| Formula | Functional | Theoretical direct band gap [eV] |
|---|---|---|
| ReO3-type scandium fluoride | vdW-DF-cx | 6.78 |